DFT results

intermetallic Ni2CuAl [I4/mmm]
functional: GGA-PBEsol
bulk modulus: 188 GPa